DFT results

We ran DFT-PBE on GeBi2SeTe3 [Imm2] (remark: without LO-TO splitting) and found that its highest Γ-point phonon frequency is 207 1/cm. We ran DFT (LDA) on Mg2ZnO3 [P3m1] (P3m1 order with 17% unlike pairs) and found that its energy relative to the P3m1 ordering with 33% unlike pairs is 2.730 meV per atom.